Calculated properties

DFT-PBEsol predicts that Sb substituting for Bi in Cu2GaBi (space group P-6m2) (1 in 8) has a unit-cell parameter a of 4.050 Å, a cell parameter along the c axis of 5.034 Å, an average nearest-neighbor distance at the 6-coordinate dopant site of 2.614 Å and a change in average atomic volume of -0.761 %.

DFT-PBE gives a (11-20) film of PdAu (about 7 Å thick ({110} on the underlying cubic axes), with Pt for the outermost Pd) a density of states N(E) averaged over approximately E_F ± 0.2 eV of 0.903 states/eV per atom.

DFT (LDA) gives substitutional silicon on the arsenic site in GaInAsSb (space group #156) (on 1 of 9 sublattice sites) a computed energy separation between the highest filled and lowest empty states of 0.000 eV.

DFT-PBE predicts that the (100) surface of TiPtSi2 (titanium platinum silicide) (space group #31) (t_film = 6.1 Å) has a WF of 4.56 eV.